Task: estimate the HSE06 ΔSCF on r2SCAN+rVV10 geometries result for a C atom (in C12H29O4Zr; bonded to H, O and 2 C; C-O 1.46 Å, C-C 1.51 Å) of reacted Zr(OiPr)4 (turned into C12H29O4Zr (with H from the slab, on O)) on α-cristobalite SiO2(101) with 4.9 single silanols per nm² (coverage 0.61 per nm²) (remark: not checked against measurements; other products may be lower).
Answer: core-level C 1s binding-energy shift (relative to C bonded to H, O and 2 C in gaseous Zr(OiPr)4) 0.29 eV

Q: What does HSE06 ΔSCF on r2SCAN+rVV10 geometries give for a C atom (bonded to 2 H and 2 C; one of 2 alike) of intact adsorbed BuNH2 on OH-terminated amorphous HfO₂ (6.7 OH nm⁻²) (at a coverage of 0.84/nm²) (remark: not checked against measurements; one small patch, and a learned potential made the glass)?
A: The core-level C 1s binding-energy shift (relative to C bonded to 2 H and 2 C in gaseous BuNH2, a mean over 2 such atoms) is -0.83 eV.